Calculated properties

LDA on r²SCAN+rVV10 geometries predicts that a polar orthorhombic Hf$_{0.5}$Zr$_{0.5}$O$_2$(111) thin film (space group Pca2_1) with iridium (111) top and bottom electrodes shorted together (6 cation planes thick, ordered alloy, fcc Ir strained to fit the film, abrupt single-domain model, polarization counted from cubic fluorite, with 1/2 O added and 1/2 H added for each outermost cation at its top interface) (remark: not checked against measurements) has an interface-averaged electron Schottky barrier in the up-polarized state minus that in the down-polarized state of 0.11 eV and an excess energy of the P↑ state over the P↓ state of -0.31 J m-2.
PBEsol on HSE06 geometries gives a Tc$_\text{Si}$ center in β-silicon nitride (charge 0, spin 1/2, about Cs symmetry, nucleus: Si with 4 N at 1.72 to 1.73 Å, 5.32 Å from the atom with the most spin, mean of 2 alike) (remark: the isotropic part lacks core polarization) an isotropic HFCC of ²⁹Si of -3.50 MHz and a silicon-29 dipolar hyperfine coupling constant (A∥ − A$_{iso}$)/2 of -0.36 MHz.
r²SCAN ΔSCF gives a C$_\text{As}$-Ga$_\text{As}$ pair in zinc-blende gallium arsenide [#216] (charge -1, atom: C with 4 Ga at 2.00 to 2.07 Å, part of the defect) (remark: such values missed their lab check; one k-point can split like atoms by about 0.3 eV) a C 1s XPS chemical shift vs. C on the As site (q = -1) of 0.12 eV, a C 1s BE shift due to initial-state effects, relative to the C-on-As defect at q = -1 of 0.17 eV and a core-hole screening contribution to the C 1s binding-energy shift with respect to substitutional C_As with charge -1 of -0.05 eV.
PBEsol ΔSCF on r²SCAN+rVV10 geometries predicts that a C atom (bonded to 3 H and N; C-N 1.45 Å; one of 6 alike) of intact adsorbed Hf(NMe2)4 on dimerized (100) surface of Si$_{0.5}$Ge$_{0.5}$ with (2×1) periodicity and one chlorine atom adsorbed on each dimer atom (surface coverage 0.82 nm⁻²) (remark: its lab check passed, but had no case like this; one random arrangement of the alloy; at best metastable, as a reacted form is lower) has an E$_B$(C 1s) (adsorbate-free surface E$_{vac}$ = 0, calibrated to one experimental line) of 290.98 eV.
ωB97X-D3(BJ) gives the protolytic ligand substitution of VCl$_4$(g) with CH$_3$CH(CH$_3$)OH(g) that produces V(CH$_3$CH(CH$_3$)O)Cl$_3$(g) and releases HCl(g) an interatomic distance R(V-O) of the newly created bond in the first product of 1.70 Å, a V-O Mayer BO (bond formed, product 1) of 1.25, a first product's Hirshfeld charge on vanadium of 0.40 e, a newly formed H–Cl bond distance in product 2 of 1.28 Å and a second-product Mayer bond order for the newly created H–Cl bond of 0.99.
RPBE + transition-state theory with a kT/h prefactor predicts that a Ga dangling bond back-bonded to three As atoms near the Al$_2$O$_3$/In$_{0.5}$Ga$_{0.5}$As(110) interface (1.2 Å into the In0.5Ga0.5As from interface 1, the upper (110) face of In0.5Ga0.5As against Al2O3, total charge 0, reaction: Ga-H + H2O → Ga-OH + H2) (remark: one path at one site in one model; not checked against measurements) has a log10 k$_f$ (k$_f$ in s⁻¹, ZPE-corrected) at 125 °C of 4.2 and a log10 k$_f$ (k$_f$ in s⁻¹, ZPE-corrected) at 400 °C of 8.0.
RPBE//r²SCAN+rVV10 gives the reaction Y(PMe3)* + 3 F* → Y vacancy + YF3(PMe3)(g) at a top Y atom (originally bonded to 3 O and 3 F) on fluorinated bixbyite Y2O3(111), with 3.1 F per nm² (1.94 nm² cell) (remark: not checked against measurements; a state may be metastable) an energy change on desorption of the etch product of 5.07 eV.
transition-state theory on HSE06-D3(BJ)//r²SCAN+rVV10 gives the reaction O-Zr(NMe2)3* + H2 → O-ZrH(NMe2)2* + HNMe2 (co-reactant's ligand exchange; following O-H* + Zr(NMe2)4 → O-Zr(NMe2)3* + HNMe2; the grafted Zr is bonded to one O and one OH of the surface) on α-cristobalite SiO$_2$(101) with a single-silanol density of 4.9 nm⁻² (simulation box cross-sectional area: 1.63 nm2) (remark: r2SCAN+rVV10 missed its lab check on barriers; the products lie above the transition state; the starting surface has a lower form) a log10 of the reaction rate per free site (s⁻¹) from the gas phase at 1 Torr and 100 °C of -7.6, a log10 of the reaction rate per free site (s⁻¹) from the gas phase at 1 Torr and 200 °C of -5.2, a log10 of the reaction rate per free site (s⁻¹) from the gas phase at 1 Torr and 300 °C of -3.6 and a log10 of the reaction rate per free site (s⁻¹) from the gas phase at 1 Torr and 400 °C of -2.5.
PBE0-D3(BJ) on r²SCAN+rVV10 geometries predicts that one CO2 molecule in borosilicate glass with four B to 15 Si (modelled as Si30B8O72) (remark: not checked against measurements; the glass is a bond-switching model; in some cells a lower site may be missing) has a median percolation barrier for diffusion through 5 glass cells, each measured from its deepest site of 1.36 eV.
RPBE//rev-vdW-DF2 predicts that the elementary step Nb(CH$_3$)$_3$Cl$_2$* → Nb(CH$_2$)(CH$_3$)$_2$Cl$_2$* + H* on the H-precovered (9.8 per nm²) Si-terminated NbSi$_2$(10$\bar{1}$2) surface (slab area 1.53 × 10⁻¹⁴ cm² per cell) (remark: the layer rearranges into a higher form than its reference, and a lower one may exist; the surface itself rearranges; the reactant is unbound in this method, so this means little) has a reaction barrier measured from the adsorbed reactant of 0.56 eV.
PBEsol predicts that Nb on Ta's site at the 1/2⟨111⟩ edge dislocation in Ta [Im-3m] (Burgers vector 1/2⟨111⟩, line along ⟨112⟩, glide plane (110), one defect per 8.0 Å of line) has a distance between Nb and its closest neighboring atom at the core of 2.58 Å, a Löwdin charge on Nb at the dislocation core of 0.04 e, a distance of the lowest-energy site from the dislocation core centre of 4.3 Å and a Voronoi excess volume of its most favourable core site before segregation of -1.8 %.
r²SCAN gives a Ga atom (neighbours O at 1.83, 1.86, 1.91 and 1.93 Å; nearest metal Ga at 2.72 Å; 2.26 Å from the defect) at an O vacancy (charge +2; the missing O was bonded to 3 Ga; nearest metals Ga at 1.8 Å, Ga at 2.3 Å, Ga at 2.4 Å, Ga at 2.5 Å and In at 3.5 Å) in a-In-Ga-O (cation ratio In:Ga = 1:5) (remark: not checked against measurements; a learned potential made the glass; without the cell's charged background, about 0.2 eV higher per unit of positive charge; with the core hole its sign may differ) a Ga 1s BE shift (initial state only) vs. mean Ga BE of the defect-free film of 1.02 eV and an initial-state Ga 1s core-level binding energy shift relative to the same atom in the defect-free structure of 0.78 eV.